Calculated properties

zinc blende SiGe, B–H defect pair (B_Ge–H_i), an ordered alloy, charge -1, spin 1/2, about C3v symmetry, nucleus: H with 1 B at 1.32 Å and 1 Si at 1.75 Å, part of the defect, 1.75 Å from the atom with the most spin by PBEsol on HSE06 geometries (remark: this charge is never the stable one; probably depends on the cell's size) -> A_iso(¹H) -7.49 MHz, ¹H anisotropic hyperfine constant b (A∥ = a + 2b) 9.07 MHz, atomic spin population (Voronoi partitioning) 0.050 electrons
Ca and Zr co-doped wurtzite AlN (12.5% and 12.5% of cation sites, respectively), fully relaxed, single Al36Ca6Zr6N48 SQS by r²SCAN+rVV10 -> effective coordination number of Al 3.9, mean bond length at Al sites 1.906 angstrom, effective coordination number of Zr 4.0, mean bond length at Zr sites 2.070 angstrom, effective coordination number of Ca 4.0, mean bond length at Ca sites 2.265 angstrom
Bi-substituted Si3Ge (P-4m2, 6.25% of Ge atoms replaced, dopant density 7.5×10²⁰ cm⁻³), long-range-ordered alloy, regularly spaced neutral dopants, constrained to the pristine r2SCAN cell, no SO coupling by HSE06 on r²SCAN geometries (remark: this method missed its lab check; the sampled k-points may miss some valleys) -> conductivity effective mass of the undoped host with an equal electron concentration in jellium 0.428 m_0, unscreened plasma energy E_p of the undoped host with an equal conduction-electron density on a uniform positive background 1.56 eV
anatase-type TiO2, (101) film, +1% epitaxial strain, C2/m phase, ideal anatase axes by r²SCAN+rVV10 (remark: this method missed its lab check; r2SCAN+rVV10 missed a lab check of how strain shifts anatase's soft mode) -> soft TO mode frequency for E ∥ a 253 cm-1, frequency of the soft mode polarized along b 214 cm-1, soft-mode frequency ω_s in the c direction 334 cm-1, soft-mode share of the a-axis lattice permittivity 0.80, fraction of the b-axis ionic permittivity due to the soft mode 0.88, proportion of the ionic dielectric response along c arising from the soft phonon 0.99